Computed values

HSE06 predicts that La$_3$Pt$_3$InGaSn [#6] has a density of states N(E) averaged over approximately E$_F$ ± 0.2 eV of 0.532 states/eV per atom.